Calculated properties

At the r2SCAN level, BiRhO3 (space group Pnma) shows an E_f of -1.1 eV atom⁻¹.

At the r2SCAN level, cubic CaVO2 (space group Fd-3m, cubic) shows an E_f of -2.7 eV atom⁻¹.

At the r2SCAN level, Li2AlB (space group F-43m) shows an E_f of 0.1 eV atom⁻¹.

At the r2SCAN level, triclinic Ca2Hf5O12 (space group P-1, triclinic) shows an E_f of -3.7 eV atom⁻¹.

According to r2SCAN, Rh2CuSi (space group Fm-3m) has an E_f of -0.6 eV atom⁻¹.

At the PBEsol level, cubic Li9Mg7N8 (space group F-43m, cubic) shows an E_f of -0.6 eV atom⁻¹.

At the r2SCAN+rVV10 level, rhombohedral ThHBr (space group R-3m, rhombohedral) shows an E_f of -1.1 eV atom⁻¹.

At the r2SCAN level, tetragonal K9Te (space group P4/nmm, tetragonal) shows an E_f of -0.3 eV atom⁻¹.

At the r2SCAN level, trigonal SrMg2Bi2 (space group P-3m1, trigonal) shows an E_f of -0.8 eV atom⁻¹.

According to r2SCAN, orthorhombic CrFeP2 (space group Pmn2_1, orthorhombic) has an E_f of -0.5 eV atom⁻¹.

At the PBE level, Nb6Co7 μ phase shows an E_f of -0.2 eV atom⁻¹.

Measurements on CaSiO3 (pseudowollastonite (α)) find a formation enthalpy of -377.4 kcal/mol (298 K). According to PBE, cubic monocalcium silicate perovskite (space group Pm-3m, cubic) has an E_f of -2.8 eV atom⁻¹.